| formula | space group | case | theory | remark | result |
|---|---|---|---|---|---|
| CdCu2Yb5 | No. 69 | ytterbium-site hafnium (Hf_Yb) (3-fold site), 1-in-20 replacement | r²SCAN | doubtful: it includes the strain energy of another functional's geometry | ΔE_sub 1.54 eV |
| Tl3Sr5 | No. 69 | - | GGA-PBEsol | - | near-Fermi-level density of states (DOS, window half-width ≈ 0.4 eV) 1.117 states/eV per atom |
| (1 1 0) CoPdAg2F6 surface | No. 2 | d_slab = 12.8 Å | r²SCAN | - | work function φ 6.31 eV |
| Mo2NiAl9 | P1 | neutral Al-on-Mo antisite (next to 9 Al and 3 Ni), 36-atom cell | HSE | - | near-Fermi-level density of states (DOS, window half-width ≈ 0.4 eV) 0.217 states/eV per atom |
| Mn6V5Ge | No. 65 | - | GGA-PBEsol | - | magnetization M 0.06 μB per atom |
| InAl2Ga3Sb3As3 | No. 1 | - | LDA | doubtful: it includes the strain energy of another functional's geometry | E_mix (ref. GaInSbAs and GaAlSbAs, both Pmm2) 0.876 meV per atom |
| (0001) Al2Pt3 surface | No. 194 | d_slab = 13.0 Å | PET-OMat-S (machine-learned potential) | - | surface energy σ 0.78 J m⁻² |
| NbCo | Pnma | (001) surface, 7.5 Å film | GGA-PBEsol | - | near-Fermi-level density of states (DOS, window half-width ≈ 0.2 eV) 0.971 states/eV per atom |
| Co2ScYMg3 | No. 12 | - | GGA-PBEsol | - | atomic volume 19.9 Å³/atom |
| (1 0 0) LaMgNO surface | No. 29 | d_slab = 8.5 Å | GGA-PBEsol | - | electron affinity χ 1.80 eV |
| (1 1 0) Al2NiTi surface | No. 123 | d_slab = 6.0 Å | HSE | doubtful: it includes the strain energy of another functional's geometry | surface energy σ 1.95 J m⁻² |
| LaIrIn2 | Cmcm | (001) surface, 16.3 Å film | GGA-PBEsol | - | surface energy σ 1.19 J m⁻² |